According to r²SCAN, Ni2Ti3Cu3Al2 in Pm has a mass per unit volume of 6.241 g cm⁻³, a mean NN distance of 2.587 Å, a unit cell dimension a of 3.859 Å, a unit cell dimension b of 3.845 Å, a unit-cell edge length c of 9.270 Å and a β (conventional cell) of 102.0 degrees. According to r²SCAN+D3(BJ), PSb2Te3 in Cm (uniaxial strain ε = +0.5% along [001]) (remark: doubtful: the cells may differ in a second way, such as a distortion that only some of them made, so their differences needn't come from the stated change) has a mass per unit volume of 6.044 g cm⁻³, a mean NN distance of 2.773 Å, a smallest first-neighbour distance of phosphorus of 2.524 Å, a longest P–neighbour distance in the first coordination sphere of 3.582 Å and an average transverse strain of -0.377 %. At the r²SCAN level, CuPdAu7 in P-31c shows a mass per unit volume of 17.12 g cm⁻³, a mean NN distance of 2.803 Å, a unit cell dimension a of 4.995 Å and a unit-cell edge length c of 13.90 Å. At the GGA-PBEsol level, CoPdPt2Si4 in Pm shows a mass per unit volume of 9.994 g cm⁻³, a mean NN distance of 2.351 Å, a unit cell dimension a of 5.419 Å, a unit cell dimension b of 3.465 Å, a unit-cell edge length c of 5.910 Å and a β (conventional cell) of 90.45 degrees. At the GGA-PBEsol level, CsHg2PRbSb in P-3m1 shows a mass per unit volume of 6.226 g cm⁻³, a mean NN distance of 3.049 Å, a unit cell dimension a of 4.645 Å, a unit-cell edge length c of 22.05 Å and a ⟨d⟩ from the Hg site to its 3 NNs of 2.687 Å. According to rev-vdW-DF2, BrFGa in P-1 has a mass per unit volume of 4.305 g cm⁻³, a mean NN distance of 2.100 Å, a unit cell dimension a of 3.707 Å, a unit cell dimension b of 4.901 Å, a unit-cell edge length c of 7.765 Å and a mean radius of the first coordination shell around the gallium site of 1.889 Å. According to r²SCAN, Ga4As3Sb in R3m has a mass per unit volume of 5.353 g cm⁻³, a mean NN distance of 2.474 Å, a unit cell dimension a of 4.092 Å, a unit-cell edge length c of 40.14 Å and a ⟨d⟩ from the Ga site to its 4 NNs of 2.508 Å. According to HSE, ClF3H2Li6 in Cm has a mass per unit volume of 1.856 g cm⁻³, a mean NN distance of 1.995 Å, a unit cell dimension a of 15.41 Å, a unit cell dimension b of 2.978 Å, a unit-cell edge length c of 5.517 Å and a β (conventional cell) of 105.8 degrees. According to r²SCAN, CGa2Lu4 in I4/mmm has a mass per unit volume of 9.234 g cm⁻³, a mean NN distance of 2.493 Å, a unit cell dimension a of 4.689 Å, a unit-cell edge length c of 13.92 Å and a mean radius of the first coordination shell around the lutetium site of 2.355 Å. According to r²SCAN, ZnZr4In5 in P4/mmm has a mass per unit volume of 7.761 g cm⁻³, a mean NN distance of 3.059 Å, a unit cell dimension a of 3.209 Å, a unit-cell edge length c of 20.87 Å and a ⟨d⟩ from the Zn site to its 12 NNs of 3.007 Å. At the r²SCAN level, zirconium digermanide in P6_222 shows a mass per unit volume of 7.243 g cm⁻³, a mean NN distance of 2.785 Å, a unit cell dimension a of 5.147 Å, a unit-cell edge length c of 7.089 Å and a ⟨d⟩ from the Zr site to its 10 NNs of 2.902 Å. At the r²SCAN level, Cd3SeTe2 in P-3m1 shows a mass per unit volume of 7.019 g cm⁻³, a mean NN distance of 2.958 Å, a unit cell dimension a of 4.201 Å, a unit-cell edge length c of 10.39 Å and a mean radius of the first coordination shell around the cadmium site of 2.972 Å. According to GGA-PBEsol, MnCo in Pnma has a mass per unit volume of 9.445 g cm⁻³, a mean NN distance of 2.386 Å, a unit cell dimension a of 4.203 Å, a unit cell dimension b of 3.872 Å, a unit-cell edge length c of 4.920 Å and a ⟨d⟩ from the Mn site to its 11 NNs of 2.415 Å. According to HSE, In3Ga3AsN5 in Pm has a mass per unit volume of 6.226 g cm⁻³, a mean NN distance of 2.039 Å, a unit cell dimension a of 5.920 Å, a unit cell dimension b of 10.56 Å, a unit-cell edge length c of 5.959 Å and a β (conventional cell) of 91.34 degrees. According to rev-vdW-DF2, S6TiVZr in P3m1 has a mass per unit volume of 3.648 g cm⁻³, a mean NN distance of 2.454 Å, a unit cell dimension a of 3.445 Å, a unit-cell edge length c of 16.94 Å and a ⟨d⟩ from the Ti site to its 6 NNs of 2.433 Å. According to r²SCAN, ferric arsenate in I4_1/a (external pressure of 6 GPa) has a mass per unit volume of 5.657 g cm⁻³, a mean NN distance of 1.755 Å and a ⟨d⟩ from the As site to its 8 NNs of 2.172 Å. As measured, FeAsO4 (monoclinic, P21/c) at ambient pressure has a density of 4.32 g/cm³ (single crystal, specific gravity).